compound	system	functional	remark	result
perovskite-type NaNbO$_3$	stress-free, space group Cc, pseudocubic axes a ≤ b ≤ c, single domain at 0 K and fixed strain	r2SCAN+rVV10 with PBEsol's Born charges and ε∞	this method missed its lab check; functionals give different space groups; the cell is polar, so this may be a frozen ferroelectric's response; its force constants are noisier than usual	P$_{ind}$ at 1 MV/cm along the more polarizable of +a and −a 4.01 μC/cm²; energy-storage density W at E = 1 MV/cm (E ∥ a, softer sense) 2.21 J/cm³
perovskite SrTiO$_3$ with 4 Sr replaced by Ba in a supercell of 8 formula units	one quasi-random cell, (111) film at -2% biaxial strain, space group Cc, pseudocubic axes a ≤ b ≤ c, single domain at 0 K and fixed strain	r2SCAN+rVV10 with PBEsol's Born charges and ε∞	this method missed its lab check; functionals disagree on whether it's polar; for one orientation of the dopants; seems to include a switch that may be irreversible; the cell is polar, so this may be a frozen ferroelectric's response; r2SCAN+rVV10 missed a lab check of how strain shifts anatase's soft mode; omits the quantum motion that keeps real SrTiO3 non-polar	out-of-plane induced polarization at 1 MV/cm (softer sense) 50.47 μC/cm²; stored energy density at an out-of-plane field of 1 MV/cm in the softer direction 3.82 J/cm³